{"compound": "lanthanum cobalt boride LaCo2B2", "space_group": "I4/mmm, tetragonal", "method": "PET-MAD-S 1.6 (machine-learned potential)", "volume [Å³ per atom]": 13.1}